Calculated properties

- wurtzite-type CoO(0001) surface with a bridging OH coverage of 5.7 nm⁻² (model of the native oxide of Co), reaction C4H9S* + H2 → BuSH + H* at a full inhibitor layer of butanethiol (bound by BuSH + OH* → C4H9S* + H2O; 5.7 per nm²), 1.40 nm² supercell: r2SCAN+rVV10 (remark: an unconfirmed saddle; the reference surface relaxed to a lower form; the surface rearranged as it relaxed) lower limit of the transition-state imaginary frequency 306 1/cm, ZPE correction to the transition-state energy, relative to the separated reactants 0.13 eV
- bare Cu(111), reaction [C6H6N]* + Hf(MeCp)2Me2 → Me* + [C6H6N]Hf(MeCp)2Me (Hf(MeCp)2Me2 = dimethylbis(methylcyclopentadienyl)hafnium) at a full inhibitor layer of aniline (bound by aniline → C6H6N* + ½ H2; 5.4 per nm²), 1.48 nm² cell, gas at 10 Pa: transition-state theory on r2SCAN+rVV10 (remark: not checked against measurements; a surface atom is drawn up, over an unknown barrier; an inhibitor lifts off the surface, over an unknown barrier; an unconfirmed saddle; the separated products may be too high; with estimated vibrations) log10 of the net turnover frequency in s⁻¹ at 150 °C, neglecting competing reactions -24.1, log10 of the net turnover frequency in s⁻¹ at 250 °C, neglecting competing reactions -19.1, log10 of the net turnover frequency in s⁻¹ at 350 °C, neglecting competing reactions -16.2
- Ge(100)-(2×1), with one H on each dimer atom, MoCl5 adsorbed, 1.28 nm² cell: r2SCAN+rVV10 (remark: not checked against measurements; an electron probably moves on adsorption) E_ads of the molecule (negative = bound) -0.92 eV
- clean Ru(0001), bis(ethylcyclopentadienyl)ruthenium adsorbed on a full inhibitor layer of acetone (bound by acetone → C3H5O* + ½ H2; 4.4 per nm²), 1.57 nm² supercell: rev-vdW-DF2//r2SCAN+rVV10 (remark: not checked against measurements) E_ads of the molecule (negative = bound) -0.69 eV
- amorphous HfO2 surface with an OH density of 6.7 nm⁻², reaction [C4H9S]* + ZrCp(NMe2)3 → NMe2* + [C4H9S]Zr(C5H5)(NMe2)2 (ZrCp(NMe2)3 = (cyclopentadienyl)tris(dimethylamido)zirconium) at a full inhibitor layer of butanethiol (bound by BuSH + OH* → C4H9S* + H2O; 3.3 per nm²), less one molecule per cell,, 1.19 nm² supercell: optB88-vdW//r2SCAN+rVV10 (remark: not checked against measurements; one patch of a glass that a learned potential made) reaction energy to the fully separated products, referenced to the separated reactants 1.28 eV
- hydroxylated rutile SnO2(110), with 4.7 terminal OH and 4.7 bridging OH per nm², reaction O-H* + MoO2Cl2 → O-MoO2Cl* + HCl, 1.29 nm² cell: optB88-vdW//r2SCAN+rVV10 (remark: not checked against measurements; sensitive to the slab's thickness) adsorbed-product state energy with respect to the isolated reactants -0.49 eV, reaction energy to the fully separated products, referenced to the separated reactants -0.24 eV, product desorption energy 0.25 eV
- clean TiN(100), Mo(CO)6 adsorbed on a full inhibitor layer of 1-hexyne (bound by BuCCH → C6H9* + ½ H2; 5.6 per nm²), less one molecule per cell,, 1.78 nm² supercell: r2SCAN+rVV10 shortest O–H distance between the molecule and an inhibitor (O in the molecule, H in the inhibitor) 2.58 angstrom, z-position of the precursor Mo relative to the top heavy atom of the undisturbed layer 1.3 angstrom, adsorbate net charge from Bader analysis -0.03 e
- amorphous InGaZnO4 surface with an OH density of 6.9 nm⁻², reaction O-H* + Ru(EtCp)2 → O-Ru(EtCp)* + EtCpH (Ru(EtCp)2 = bis(ethylcyclopentadienyl)ruthenium) at a full inhibitor layer of aniline (bound by aniline + OH* → C6H6N* + H2O; 4.3 per nm²), 1.16 nm² slab cell, gas phase at 10 Pa: transition-state theory on optB88-vdW//r2SCAN+rVV10 (remark: not checked against measurements; a higher saddle may lie on the way; one patch of a glass that a learned potential made; the slab has a lower form; with estimated vibrations) log10 of the net turnover frequency in s⁻¹ at 150 °C, neglecting competing reactions -35.5, log10 of the net turnover frequency in s⁻¹ at 250 °C, neglecting competing reactions -29.0, log10 of the net turnover frequency in s⁻¹ at 350 °C, neglecting competing reactions -24.6
- clean Rh(111), tetrakis(dimethylamido)hafnium adsorbed on a full inhibitor layer of aniline (bound by aniline → C6H6N* + ½ H2; 3.0 per nm²), 0.99 nm² supercell: transition-state theory on optB88-vdW//r2SCAN+rVV10 (remark: not checked against measurements; its electronic state is in doubt; r2SCAN+rVV10's magnetism here may be an artefact; with estimated vibrations) Arrhenius activation energy Ea,des for desorption of the intact molecule, T = 250 °C 1.22 eV, log10 of the first-order rate constant for molecular desorption in s⁻¹ at 150 °C 4.6, log10 of the first-order rate constant for molecular desorption in s⁻¹ at 250 °C 7.4, log10 of the first-order rate constant for molecular desorption in s⁻¹ at 350 °C 9.2
- (2×1)-O/W(110) with 1/2 ML of O at 3-fold sites, tricarbonyl(trimethylenemethane)ruthenium adsorbed on a full inhibitor layer of (dimethylamino)trimethylsilane (bound by SiMe3(NMe2) → SiC3H9* + C2H6N*; 1.2 per nm²), less one molecule per cell,, 1.70 nm² supercell: transition-state theory on rev-vdW-DF2//r2SCAN+rVV10 (remark: not checked against measurements; with estimated vibrations) Arrhenius activation energy Ea,des for desorption of the intact molecule, T = 250 °C 0.55 eV, log10 of the first-order rate constant for molecular desorption in s⁻¹ at 150 °C 11.0, log10 of the first-order rate constant for molecular desorption in s⁻¹ at 250 °C 12.3
- bare cubic TaN(100), distorted, reaction Hf(NMe2)4 → C8H23HfN4* + H* (by C-H scission, with the H going to the surface's N; Hf(NMe2)4 = tetrakis(dimethylamido)hafnium), 1.54 nm² supercell: rev-vdW-DF2//r2SCAN+rVV10 (remark: not checked against measurements; a structure isn't fully relaxed; its electronic state is in doubt; the ideal slab's distortion is peculiar to this cell) adsorbed-product state energy with respect to the isolated reactants -2.29 eV
- amorphous Al2O3 with 7.2 F per nm², reaction HfCl4 → HfCl3* + Cl* at a full inhibitor layer of (dimethylamino)trimethylsilane (bound by SiMe3(NMe2) → SiMe3(NMe2)*; 0.9 per nm²), 1.11 nm² cell, gas at 10 Pa: transition-state theory on ωB97M-V//r2SCAN+rVV10 (remark: not checked against measurements; from a constrained structure, not a true saddle; one patch of a glass that a learned potential made; the product can fall back, so it assumes a further step that takes 1 s; the slab has a lower form; with estimated vibrations) log10 of the net turnover frequency in s⁻¹ at 150 °C, neglecting competing reactions -0.9, log10 of the net turnover frequency in s⁻¹ at 250 °C, neglecting competing reactions -0.9, log10 of the net turnover frequency in s⁻¹ at 350 °C, neglecting competing reactions -2.4
- clean Pt(111), reaction MoCl5 → MoCl4* + Cl* at a full inhibitor layer of butanethiol (bound by BuSH → C4H9S* + ½ H2; 5.4 per nm²), less one molecule per cell,, 1.67 nm² supercell: optB88-vdW//r2SCAN+rVV10 (remark: not checked against measurements; from a constrained structure, not a true saddle; the inhibitors move aside, over an unknown barrier) energy of the transition state with respect to the separated reactants -0.79 eV, reaction barrier from the adsorbed state 0.71 eV, inhibitor-induced shift in transition-state energy (inhibited minus uninhibited surface, each at its best site) 1.56 eV
- disordered RuO2 layer on Ru(0001), with 3.8 OH per nm² (a model of ruthenium's native oxide), reaction Hf(MeCp)2Me2 → Hf(MeCp)2Me* + Me* (Hf(MeCp)2Me2 = dimethylbis(methylcyclopentadienyl)hafnium), 1.57 nm² cell: optB88-vdW//r2SCAN+rVV10 (remark: not checked against measurements; its electronic state is in doubt; one patch of a glass that a learned potential made) adsorbed-product state energy with respect to the isolated reactants -2.63 eV
- amorphous MoO3 with 4.1 OH per nm² (a model of molybdenum's native oxide), H2 adsorbed on a full inhibitor layer of ethanol (bound by EtOH + OH* → C2H5O* + H2O; 3.4 per nm²), 1.46 nm² cell, gas at 10 Pa: transition-state theory on rev-vdW-DF2//r2SCAN+rVV10 (remark: r2SCAN+rVV10 missed its lab check on layers' densities and losses; one patch of a glass that a learned potential made) log10 of the equilibrium fractional coverage by the intact molecule at 250 °C, ignoring reactions -8.5
- amorphous Ta2O5 with 4.7 OH per nm², carrying the product of O-H* + MoO2Br2 → O-MoO2Br* + HBr, reaction MoO2Br* + H2 → MoHO2* + HBr, 1.27 nm² cell: rev-vdW-DF2//r2SCAN+rVV10 (remark: not checked against measurements; one patch of a glass that a learned potential made; the precursor's own reaction is doubtful; the slab has a lower form) energy of the transition state with respect to the separated reactants 1.45 eV, adsorbed-product state energy with respect to the isolated reactants 1.17 eV, reaction energy to the fully separated products, referenced to the separated reactants 1.46 eV, product desorption energy 0.29 eV
- H-covered Co(0001) (1 ML, fcc sites), MoCl5 adsorbed, 0.84 nm² supercell: r2SCAN+rVV10 (remark: a structure isn't fully relaxed; the adsorbed molecule has a nearly broken bond) shortest distance from the molecule's Cl to the surface's Co 2.46 angstrom, maximum Mo-Cl bond elongation upon adsorption 21 %, adsorbate net charge from Bader analysis -0.62 e
- H/Si0.5Ge0.5(100)-(2×1) (two H per dimer, one on each atom), reaction MoO2Cl2 → MoO2Cl* + Cl* (opening one of the surface's Si-Ge bonds), 1.22 nm² supercell: rev-vdW-DF2//r2SCAN+rVV10 (remark: not checked against measurements; one random arrangement of the alloy) adsorbed-product state energy with respect to the isolated reactants -0.14 eV
- hydroxylated wz-ZnO(0001) slab with a bridging OH surface density of 5.6 nm⁻², reaction HfCl4 → HfCl3* + Cl* at a full inhibitor layer of (dimethylamino)trimethylsilane (bound by SiMe3(NMe2) + H* → SiC3H9* + C2H7N; 2.8 per nm²), less one molecule per cell,, 1.44 nm² slab cell, gas phase at 10 Pa: transition-state theory on r2SCAN+rVV10 (remark: not checked against measurements; the polar slab has an unscreened field; the product can fall back, so it assumes a further step that takes 1 s; with estimated vibrations) log10 of the net turnover frequency in s⁻¹ at 150 °C, neglecting competing reactions -4.7, log10 of the net turnover frequency in s⁻¹ at 250 °C, neglecting competing reactions -3.7, log10 of the net turnover frequency in s⁻¹ at 350 °C, neglecting competing reactions -3.0
- Cu2O(100) with 5.6 bridging OH per nm² (a model of copper's native oxide), carrying the product of O-H* + CoCp2 → O-Co(C5H5)* + CpH, reaction Co(C5H5)* + H2 → CoH(C5H5)* + H* (with that H on an atom that held the fragment), 1.43 nm² slab cell, gas phase at 10 Pa: transition-state theory on r2SCAN+rVV10 (remark: not checked against measurements; a bond of the adsorbed molecule is much longer than in the gas; a spin crossing wasn't calculated; the precursor's own reaction is doubtful) Arrhenius activation energy for reaction from the adsorbed state (250 °C) 0.73 eV, log₁₀ of the Arrhenius prefactor for the surface reaction starting from the adsorbed state, in s⁻¹, at 250 °C 13.0, log10 of the first-order rate constant for reaction of the adsorbed species, in s⁻¹, at 250 °C 6.0, log10(forward TOF / s⁻¹) at 250 °C, without the back reaction -5.3
- clean NiAl(110), tetrakis(dimethylamido)hafnium adsorbed on a full inhibitor layer of butanethiol (bound by BuSH → C4H9S* + ½ H2; 6.5 per nm²), less one molecule per cell,, 0.92 nm² supercell: transition-state theory on r2SCAN+rVV10 (remark: not checked against measurements; the reference layer relaxed to a lower form; with estimated vibrations) Arrhenius activation energy Ea,des for desorption of the intact molecule, T = 250 °C 0.74 eV, log10(ν_des / s⁻¹) for desorption of the intact molecule at 250 °C 19.1, log10 of the first-order rate constant for molecular desorption in s⁻¹ at 150 °C 10.3, log10 of the first-order rate constant for molecular desorption in s⁻¹ at 250 °C 12.0
- amorphous WO3 surface bearing 4.1 OH groups per square nanometer, a model of the native oxide on W metal, reaction O-H* + Ru(EtCp)(dmpd) → O-Ru(dmpd)* + EtCpH (Ru(EtCp)(dmpd) = (2,4-dimethylpentadienyl)(ethylcyclopentadienyl)ruthenium), 1.46 nm² supercell: rev-vdW-DF2//r2SCAN+rVV10 (remark: r2SCAN+rVV10 missed its lab check on barriers; one patch of a glass that a learned potential made) reaction barrier from the adsorbed state 0.72 eV, energy of the transition state with respect to the separated reactants -0.19 eV
- clean CoSi2(111) surface with Si-Co-Si trilayer termination, full inhibitor layer of aniline (bound by aniline → C6H6N* + H*), 1.10 nm² surface unit cell, packing density 3.6 molecules/nm²: optB88-vdW//r2SCAN+rVV10 (remark: r2SCAN+rVV10 missed its lab check on layers' densities and losses) mean energy of reaction per molecule -1.40 eV
- disordered RuO2 on Ru(0001) with 3.8 OH nm⁻², a model of ruthenium's native oxide, versus a-SiO2 with 4.1 OH nm⁻², initial uptake of dicarbonyl(cyclopentadienyl)(ethyl)ruthenium with no inhibitor, under 10 Pa of precursor: transition-state theory on r2SCAN+rVV10 (no better than guessing on published processes) (remark: this method missed its lab check on sticking probabilities; first steps on ideal surfaces, not a film's selectivity; one patch of a glass that a learned potential made; the slab has a lower form; this approach missed its lab check on selectivity; uptake on SiO2 is rough) base-10 logarithm of the oxidized-Ru-to-SiO2 uptake rate ratio at 150 °C 5.1
- amorphous SiO2 with 4.1 OH per nm², reaction O-H* + HfCl4 → O-HfCl3* + HCl at a full inhibitor layer of benzoic acid (bound by PhCOOH + OH* → C7H5O2* + H2O; 3.4 per nm²), 1.45 nm² cell: rev-vdW-DF2//r2SCAN+rVV10 (remark: not checked against measurements; one patch of a glass that a learned potential made; the slab has a lower form) energy of the transition state with respect to the separated reactants 1.12 eV, reaction barrier from the adsorbed state 1.89 eV, inhibitor-induced shift in transition-state energy (inhibited minus uninhibited surface, each at its best site) 1.58 eV, adsorbed-product state energy with respect to the isolated reactants 1.08 eV, reaction energy to the fully separated products, referenced to the separated reactants 0.60 eV